First-principles data

r2SCAN+rVV10 on rev-vdW-DF2 geometries gives an ordered monolayer of the phosphonic acid C12H24F3O3P (R-PO(OH)2 → RPO3H* + H*, R = 12,12,12-trifluorododecyl, H* on a surface anion) on bare anatase TiO2(101) (3.88 molecules per nm², 3 per cell) (remark: this kind of calculation missed its lab check; such changes were mostly too negative; protons moved, so the layer isn't quite the equation's product) a change in work function on coating (the step in the vacuum level, with no band bending) of -0.39 eV.

optB88-vdW on rev-vdW-DF2 geometries predicts that an ordered monolayer of the carboxylic acid C9H18O2 (R-COOH → RCOO* + ½ H2, R = octyl) on adsorbate-free Al(111) surface (4.15 molecules/nm², 2 per cell) (remark: this kind of calculation missed its lab check; such changes were mostly too negative; noisy by about 0.05 eV; a thicker slab binds a little more weakly) has a change in work function on coating of -1.61 eV.